Formula	Symmetry	Theory	Result
orthorhombic TiNb$_2$Co	Imm2, #44	MACE-MPA-0 (machine-learned potential)	lowest zone-center optical phonon frequency (negative if imaginary) 93.58 1/cm
rhombohedral In$_5$Al$_2$As$_5$Bi$_2$	R3m, #160	PBEsol	formation energy per atom -0.12 eV/atom